DFT results

film of BeTe (110) [F-43m] on BaTiO<sub>3</sub> (110) [P4mm], coincidence cell 3; r2SCAN+rVV10 with HSE06 band edges; valence offset (film less substrate) 3.05 eV; conduction offset (film less substrate) 2.15 eV
film of GeSb<sub>2</sub>Te<sub>4</sub> (0001) [R-3m] on HfO<sub>2</sub> (100) [P4<sub>2</sub>/nmc], coincidence cell 3; r2SCAN+rVV10 with HSE06 band edges; valence offset (film less substrate) 2.30 eV; conduction offset (film less substrate) -3.78 eV
film of CdSe (10-10) [P6<sub>3</sub>mc] on Y<sub>2</sub>SiO<sub>5</sub> (10-1) [C2/c]; r2SCAN+rVV10 with HSE06 band edges; valence offset (film less substrate) 2.41 eV; conduction offset (film less substrate) -2.69 eV
film of Ga<sub>2</sub>O<sub>3</sub> (100) [C2/m] on GaAs (110) [F-43m]; r2SCAN+rVV10 with HSE06 band edges; valence offset (film less substrate) -2.53 eV; conduction offset (film less substrate) 0.333 eV [experiment: the interface of GaAs with Ga2O3: valence band offset 2.6 eV (GaAs's edge is the higher, film, oxide grown by MBE, internal photoemission), conduction band offset 0.8 eV (Ga2O3's edge is the higher, film, oxide grown by MBE, internal photoemission)]
film of Ta<sub>3</sub>N<sub>5</sub> (110) [Cmcm] on SrCu<sub>2</sub>O<sub>2</sub> (100) [I4<sub>1</sub>/amd]; r2SCAN+rVV10 with HSE06 band edges; valence offset (film less substrate) -0.338 eV; conduction offset (film less substrate) -1.20 eV
Pm-3m ScF3(110) on Fm-3m Rb2Se(110); r2SCAN+rVV10 with HSE06 band edges; valence offset (film less substrate) -5.85 eV; conduction offset (film less substrate) 0.309 eV
P-4m2 InGaP2(100) [zincblende (110)] on P-3m1 CaCd2Sb2(0001); r2SCAN+rVV10 with HSE06 band edges; valence offset (film less substrate) -0.912 eV; conduction offset (film less substrate) 0.290 eV
film of Ga<sub>2</sub>AsP (112) [P-4m2] [zincblende (110)] on CuGaSe<sub>2</sub> (110) [I-42d], coincidence cell 2; r2SCAN+rVV10 with HSE06 band edges; valence offset (film less substrate) 0.145 eV; conduction offset (film less substrate) 0.541 eV